Computed values

* Q³ α-cristobalite SiO₂(101) surface (4.9 SiOH nm⁻²), band of the Hf-O stretch of OH bonded to Hf (mixed with the bend of OH bonded to Hf; the higher in wavenumber of 2 such; one mode per cell) at the reacting site before the step Hf-O-H* + HfCl4 → Hf-O-HfCl3* + HCl (earlier: HfCl4 binds at O-H and loses Cl as HCl, then H2O replaces the grafted group's Cl with OH, releasing HCl (three times)), supercell cross-section 1.6 nm²: r2SCAN+rVV10 mean length of the stretching bonds 1.987 Å, Cartesian force constant between the bond's two atoms (along the bond) 17.2 eV/Å²